LAK predicts that L12 Pt3Cr (Pm-3m) ((001) plane strained biaxially by -0.75%) (remark: doubtful) has an average electron speed at the Fermi level of 2.980 10⁵ m/s.
hybrid DFT (HSE06) predicts that MoBaPO6 (P312) (remark: not the ground state; doubtful) has a hole effective mass (harmonic mean over directions) of 2.680 mₑ.